Simulation summary

Calculations on Cd substituting for Ga (site 1 of 2) in ScIn2Ga2N5 [R3m] (1 in 6) with DFT (PBEsol) (remark: doubtful: the moment doesn't fit the electron count, so bands are partly filled on this k-mesh) yield a net spin moment of the cell of 0.673 μB and a largest spin moment on one atom of 0.188 μB. Calculations on hexagonal SrPdSb [P-6m2, hexagonal] with PET-OMat-S (machine-learned potential) yield an elastic constant C44 of 18.82 GPa, a Poisson's ratio (Hill average) of 0.363, a longitudinal speed of sound in a polycrystal of 3.519 km/s, a transverse speed of sound in a polycrystal of 1.632 km/s and an elastic Debye temperature of 180.6 K. Calculations on the neutral Nb vacancy in orthorhombic Hf3NbCN2 [Imm2, orthorhombic] (35-atom host supercell, chemical potentials taken from the elemental phases) with DFT (PBEsol) yield a defect formation energy of 3.99 eV. With WC, we obtain for the neutral P vacancy (site 1 of 3) in triclinic Ga2Al3N2P3 [P1, triclinic] (30-atom host supercell, chemical potentials taken from the elemental phases) (remark: doubtful: it includes the strain energy of another functional's geometry) a defect formation energy of 2.74 eV. Calculations on the (11-20) surface of Nb2CP [P63/mmc] (8.2 Å film) with r2SCAN meta-GGA yield a work function of 4.10 eV. Calculations on the (001) surface of V5Al2 [C2/m] (13.2 Å film) with r2SCAN meta-GGA yield a mean distance to the nearest neighbour of 2.512 Å, a distance between the film's outermost nuclei of 11.73 Å and a shortest distance between two atoms of 2.390 Å. With MACE-MPA-0 (machine-learned potential), we obtain for monoclinic TaMoRu2Ni2Si6 [Cm, monoclinic] a volume of 15.2 Å³ per atom. With r2SCAN+rVV10, we obtain for a substitutional Tl impurity at the Sn site (site 1 of 4) in tetragonal Mg3Sn5O8 [P4mm, tetragonal] (1/10 substitution) a computed widest gap near the Fermi level of 1.137 eV and a computed gap between filled and empty levels of 0.000 eV.